First-principles data

formula; space group; case; theory; remark; energy relative to the P-3m1 order with 20% unlike pairs [meV/atom]
ordered WS0.5Se1.5; P-3m1; P-3m1 chemical order, 5% hetero-pairs; PBE+D3(BJ); -; 0.141
W2S3Se; P-3m1; P-3m1 order with 5% unlike pairs; GFN1-xTB (tight binding); doubtful: it relaxed to a cell whose proportions differ from the given one's by over 8%; 2.854